Calculated properties

Crystal  Space group  Theory  Result
orthorhombic indium vanadate  -  r2SCAN with spin–orbit coupling  valence spin splitting 0.00 meV; valence spin splitting coefficient α 0.00 eV Å; conduction spin splitting 0.00 meV; conduction spin splitting coefficient α 0.00 eV Å
Sc4Ti3O12  P-1  r2SCAN with spin–orbit coupling  valence spin splitting 0.00 meV; valence spin splitting coefficient α 0.00 eV Å; conduction spin splitting 0.00 meV; conduction spin splitting coefficient α 0.00 eV Å
Cs2Rb3Cl5  C2/m  r2SCAN with spin–orbit coupling  valence spin splitting 0.00 meV; valence spin splitting coefficient α 0.00 eV Å; conduction spin splitting 0.00 meV; conduction spin splitting coefficient α 0.00 eV Å
KTl2Sc3F12  R-3m  r2SCAN with spin–orbit coupling  valence spin splitting 0.00 meV; valence spin splitting coefficient α 0.00 eV Å; conduction spin splitting 0.00 meV; conduction spin splitting coefficient α 0.00 eV Å
SrLaAgTe2S  Cmcm  r2SCAN with spin–orbit coupling  valence spin splitting 0.00 meV; valence spin splitting coefficient α 0.00 eV Å; conduction spin splitting 0.00 meV; conduction spin splitting coefficient α 0.00 eV Å
Ca2(PO4)Br  Pbcm  r2SCAN with spin–orbit coupling  valence spin splitting 0.00 meV; valence spin splitting coefficient α 0.00 eV Å; conduction spin splitting 0.00 meV; conduction spin splitting coefficient α 0.00 eV Å
Mg2TaPt3Sb3  Cc  r2SCAN with spin–orbit coupling  valence spin splitting 58 meV; valence spin splitting coefficient α 1.1 eV Å; conduction spin splitting 18 meV; conduction spin splitting coefficient α 0.64 eV Å
C5H4NBr3  C2/m  r2SCAN with spin–orbit coupling  valence spin splitting 0.00 meV; valence spin splitting coefficient α 0.00 eV Å; conduction spin splitting 0.00 meV; conduction spin splitting coefficient α 0.00 eV Å
C8H10  P21/c  r2SCAN with spin–orbit coupling  valence spin splitting 0.00 meV; valence spin splitting coefficient α 0.00 eV Å; conduction spin splitting 0.00 meV; conduction spin splitting coefficient α 0.00 eV Å
Ba2PI  R-3m  r2SCAN with spin–orbit coupling  valence spin splitting 0.00 meV; valence spin splitting coefficient α 0.00 eV Å; conduction spin splitting 0.00 meV; conduction spin splitting coefficient α 0.00 eV Å
Sc3In3HfSe8  R-3m  r2SCAN with spin–orbit coupling  valence spin splitting 0.00 meV; valence spin splitting coefficient α 0.00 eV Å; conduction spin splitting 0.00 meV; conduction spin splitting coefficient α 0.00 eV Å
Cd(SeH)Br  C2/m  r2SCAN with spin–orbit coupling  valence spin splitting 0.00 meV; valence spin splitting coefficient α 0.00 eV Å; conduction spin splitting 0.00 meV; conduction spin splitting coefficient α 0.00 eV Å
C7H5MgNO5  P21/c  r2SCAN with spin–orbit coupling  valence spin splitting 0.00 meV; valence spin splitting coefficient α 0.00 eV Å; conduction spin splitting 0.00 meV; conduction spin splitting coefficient α 0.00 eV Å
Li2Si3O7  Pbcm  r2SCAN with spin–orbit coupling  valence spin splitting 0.00 meV; valence spin splitting coefficient α 0.00 eV Å; conduction spin splitting 0.00 meV; conduction spin splitting coefficient α 0.00 eV Å
Rb2PbCdCl6  Fm-3m  r2SCAN with spin–orbit coupling  valence spin splitting 0.00 meV; valence spin splitting coefficient α 0.00 eV Å; conduction spin splitting 0.00 meV; conduction spin splitting coefficient α 0.00 eV Å
Ag2GeTe2Se  Cmc21  r2SCAN with spin–orbit coupling  valence spin splitting 13 meV; conduction spin splitting 67 meV; conduction spin splitting coefficient α 1.8 eV Å
Cs2Cd2AsP  P4mm  r2SCAN with spin–orbit coupling  valence spin splitting 0.00 meV; conduction spin splitting 0.00 meV
K2GeI2Cl2  I4/mmm  r2SCAN with spin–orbit coupling  valence spin splitting 0.00 meV; valence spin splitting coefficient α 0.00 eV Å; conduction spin splitting 0.00 meV; conduction spin splitting coefficient α 0.00 eV Å
Bi3O4At  P4/mmm  r2SCAN with spin–orbit coupling  valence spin splitting 0.00 meV; valence spin splitting coefficient α 0.00 eV Å; conduction spin splitting 0.00 meV; conduction spin splitting coefficient α 0.00 eV Å
lithium uranyl phosphate  P-1  r2SCAN with spin–orbit coupling  valence spin splitting 0.00 meV; valence spin splitting coefficient α 0.00 eV Å; conduction spin splitting 0.00 meV; conduction spin splitting coefficient α 0.00 eV Å
FrCuBr3  I4/mmm  r2SCAN with spin–orbit coupling  valence spin splitting 0.00 meV; valence spin splitting coefficient α 0.00 eV Å; conduction spin splitting 0.00 meV; conduction spin splitting coefficient α 0.00 eV Å
CsZnPS4  P21/m  r2SCAN with spin–orbit coupling  valence spin splitting 0.00 meV; valence spin splitting coefficient α 0.00 eV Å; conduction spin splitting 0.00 meV; conduction spin splitting coefficient α 0.00 eV Å
C20H13N3S  P-1  r2SCAN with spin–orbit coupling  valence spin splitting 0.00 meV; valence spin splitting coefficient α 0.00 eV Å; conduction spin splitting 0.00 meV; conduction spin splitting coefficient α 0.00 eV Å
Tl2InPaF8  I-4m2  r2SCAN with spin–orbit coupling  valence spin splitting 4 meV; conduction spin splitting 0.00 meV
RbAg3Se2  C2/m  r2SCAN with spin–orbit coupling  valence spin splitting 0.00 meV; valence spin splitting coefficient α 0.00 eV Å; conduction spin splitting 0.00 meV; conduction spin splitting coefficient α 0.00 eV Å
Rb2AuF5  P4/mmm  r2SCAN with spin–orbit coupling  valence spin splitting 0.00 meV; valence spin splitting coefficient α 0.00 eV Å; conduction spin splitting 0.00 meV; conduction spin splitting coefficient α 0.00 eV Å
Al5P3S3  Pmm2  r2SCAN with spin–orbit coupling  valence spin splitting 0.00 meV; conduction spin splitting 0.00 meV
La6CrO12  R-3  r2SCAN with spin–orbit coupling  valence spin splitting 0.00 meV; valence spin splitting coefficient α 0.00 eV Å; conduction spin splitting 0.00 meV; conduction spin splitting coefficient α 0.00 eV Å
Na5H7S4O18  P-1  r2SCAN with spin–orbit coupling  valence spin splitting 0.00 meV; valence spin splitting coefficient α 0.00 eV Å; conduction spin splitting 0.00 meV; conduction spin splitting coefficient α 0.00 eV Å
CsZnInAs2  C2/m  r2SCAN with spin–orbit coupling  valence spin splitting 0.00 meV; valence spin splitting coefficient α 0.00 eV Å; conduction spin splitting 0.00 meV; conduction spin splitting coefficient α 0.00 eV Å
lanthanum borate  R3m  r2SCAN with spin–orbit coupling  valence spin splitting 0.00 meV; conduction spin splitting 0.00 meV
TlTiHF6  P1  r2SCAN with spin–orbit coupling  valence spin splitting 0.00 meV; conduction spin splitting 0.00 meV